[r²SCAN] Al3Nb [I4/mmm], D0₂₂ structure, uniaxial compression along [001], other stresses relaxed: distance between the Nb-Al neighbours that the load stretches most (at 0% compressive strain) = 2.710 Å, distance between the Nb-Al neighbours that the load stretches most (at 0.8% compressive strain) = 2.713 Å, distance between the Nb-Al neighbours that the load stretches most (at 2% compressive strain) = 2.718 Å, distance between the Nb-Al neighbours that the load stretches most (at 4% compressive strain) = 2.728 Å, distance between the Nb-Al neighbours that the load stretches most (at 6% compressive strain) = 2.739 Å, distance between the Nb-Al neighbours that the load stretches most (at 8% compressive strain) = 2.754 Å